Computed values

Formula	Space group	System	Functional	Remark	Result
trigonal SiO2	No. 152	α-quartz structure, in shear on (01-11) along [-12-1-3], other stresses relaxed	DFT (r2SCAN)	the indices depend on the axes' setting, which may be turned 180° about c from the usual one	Cauchy shear stress at 42% shear strain 15.5 GPa; Cauchy shear stress at 43% shear strain 15.5 GPa; Cauchy shear stress at 43.8% shear strain 15.5 GPa; Cauchy shear stress at 44.6% shear strain 15.2 GPa; Cauchy shear stress at 45.5% shear strain 16.4 GPa
hexagonal Ru	No. 194	under a constant hydrostatic pressure of 8 GPa, in shear on (0001) along [1-100], other stresses relaxed, stress and strain counted from the hydrostatic state	DFT (PBEsol)	-	Cauchy shear stress at 17.5% shear strain 10.9 GPa